DFT results

Crystal, Space group, System, Method, Strain energy per atom [meV per atom], Mean in-plane stress (negative in compression) [GPa]
orthorhombic Si2CSn, Fmm2, (010)-plane biaxial strain: +1.5%, PET-OMAD-S (machine-learned potential), 5.523, 3.033
KNaTiF6, P312, "+3% biaxial strain in the (10-10) plane, other dimensions held", r2SCAN, 4.632, 1.401